DFT results

r²SCAN gives boron oxyfluoride in Pbca a net magnetization of 0.00 μB/atom.

r2SCAN+U predicts that GaCu3Lu2O6 in P6_3/mcm has a net magnetization of 0.00 μB/atom.

r²SCAN gives TiHf7O16 in P-42m a net magnetization of 0.00 μB/atom.

r²SCAN gives Zn2CuTlAs2S6 in I222 a net magnetization of 0.00 μB/atom.